Crystal  Space group  Theory  Calculated energy gap [eV]
RbPbBr3  Cmcm  HSE06  3.55
K3NbS4  Pnma, No. 62  HSE06  3.31